Computed values

SnPt2S3Se3 (space group P3m1) / LDA (remark: doubtful: it includes the strain energy of another functional's geometry) / formation enthalpy -0.48 eV per atom